detailed balance with unit sticking on rev-vdW-DF2 predicts that HF adsorbed on Co/Si-terminated CoSi(100) (remark: this method missed its lab check on binding energies) has a lg(k_des/s⁻¹) at T = 200 °C of 11.6, a lg(k_des/s⁻¹) at T = 300 °C of 12.0 and a lg(k_des/s⁻¹) at T = 400 °C of 12.2.
CCSD(T)//ωB97X-D3(BJ) predicts that the process GeHFCl2(g) + e⁻ → GeHFCl(g) + Cl⁺(g) + 2e⁻ (remark: not checked against measurements) has a thermochemical onset at 0 K of 16.99 eV.
r²SCAN gives a Zn atom (bonded to 3 O; 3.35 Å from the defect) at interstitial H (charge +1; as a hydroxyl; nearest metals In at 2.6 Å, Zn at 2.7 Å, Zn at 2.7 Å, Zn at 2.7 Å and Ga at 3.3 Å) in amorphous InGaZnO4 of low density (5.24 g/cm³) (remark: not checked against measurements; a learned potential made the glass; without the cell's charged background, about 0.2 eV higher per unit of positive charge; with the core hole its sign may differ) an initial-state Zn 1s core-level binding energy shift relative to the Zn average in the defect-free film of 0.95 eV and a defect-induced initial-state shift in the Zn 1s binding energy of the same atom of 0.16 eV.
PBE0-D3(BJ)/SMD//B3LYP-D4 predicts that neutral aqueous hydrolysis of Si(GeH3)2(OH)–GeH3 (a cluster mimicking SiGe) at the Si–Ge bond (3 further explicit waters, in pure water, an alternative to the lowest path found, direct path with no adduct) (remark: this method missed its lab check; ωB97M-V's barriers for Ge and SiGe are far above those from measured etch rates) has a Gibbs free energy of activation ΔG‡ at 25 °C for the greatest climb from the reactants or any previously reached minimum of 91.6 kJ/mol.
PBE0-D3(BJ)//ωB97X-D3(BJ) gives gaseous HfH3⁻ (singlet, anion of: hafnium trihydride) (remark: a ground state's spin is unsure) an electronic energy difference (triplet minus singlet) of 0.03 eV.
PBEsol + transition-state theory with r²SCAN vibrations gives V_PdV_Si in palladium monosilicide (PdSi) [#62] (remark: the same calculation in r2SCAN missed its lab check on diffusion in compounds; a lower path may exist) a log10 D_d ∥ c (defect diffusivity in cm²/s, T = 300 °C) of -9.2.
PBEsol on HSE06 geometries gives C on O's site in MgO [Fm-3m] (charge +3, spin 1/2, about Cs symmetry, nucleus: Mg with 5 O at 1.96 to 2.15 Å and 1 C at 2.19 Å, 2.19 Å from the atom with the most spin, mean of 2 alike) (remark: this charge is never the stable one) a Voronoi spin population of the atom of 0.014 electrons.
rev-vdW-DF2 predicts that Ru(CH3C(O)CHC(CH2)O)(acac) adsorbed on Ru(10-11) (acac: acetylacetonate) has a shortest bond between an Ru atom of the adsorbate and an Ru atom of the surface of 2.49 Å, a shortest adsorbate-to-substrate C–Ru bond distance of 2.19 Å, a shortest adsorbate-to-substrate O–Ru bond distance of 2.09 Å, a longest carbon-carbon bond length in the adsorbate of 1.52 Å, a largest Ru-O bond length inside the adsorbate of 2.09 Å and a largest C-O bond length inside the adsorbate of 1.40 Å.
r²SCAN predicts that an In atom (bonded to 4 O; to 5 O without the defect; 1.60 Å from the defect) at an O vacancy (charge +2; the missing O was bonded to 1 In and 3 Zn; nearest metals In at 1.6 Å, Zn at 2.5 Å, Zn at 2.5 Å, Zn at 2.7 Å and Ga at 3.0 Å) in a-InGaZnO (In:Ga:Zn = 1:1:4) (remark: such values missed their lab check, which had only other elements; a learned potential made the glass) has a ¹¹⁵In nuclear quadrupole coupling constant (C_Q) of 243 MHz and an electric-field-gradient (EFG) asymmetry η of 0.15.
PBEsol ΔSCF on r²SCAN+rVV10 geometries gives a C atom (in C2H6Si; bonded to 3 H and Si; one of 2 alike) of reacted SiHMe3 (split into C2H6Si (on Ru), H (on Ru) and CH3 (on Ru)) on pristine RuAl (110) facet (coverage 1.00 per nm²) (remark: not checked against measurements; other products may be lower) a core-level C 1s binding-energy shift (relative to C bonded to 3 H and Si in gaseous SiHMe3, after adding the adsorbate-free surface's work function) of -1.62 eV.
ωB97M-V//ωB97X-D3(BJ) predicts that SiCl(NH2)(g) dissociating to SiCl(g) and NH2(g) (remark: not checked against measurements) has a bond dissociation energy at 0 K of 4.57 eV.
transition-state theory with Eckart tunneling on PW6B95-D3(BJ)//ωB97X-D3(BJ) gives the gas-phase formation of Ni(HCOO)Cl and HCl from NiCl2 and HCOOH by protonolysis (remark: the same calculation in ωB97M-V missed its lab check on rates; overstated, as the saddle lies below the reactants) a base-10 logarithm of the limiting high-pressure rate constant k_∞ in cm³ molecule⁻¹ s⁻¹ at 100 °C of -11.2, a base-10 logarithm of the limiting high-pressure rate constant k_∞ in cm³ molecule⁻¹ s⁻¹ at 200 °C of -11.6, a base-10 logarithm of the limiting high-pressure rate constant k_∞ in cm³ molecule⁻¹ s⁻¹ at 300 °C of -11.9 and a base-10 logarithm of the limiting high-pressure rate constant k_∞ in cm³ molecule⁻¹ s⁻¹ at 400 °C of -12.0.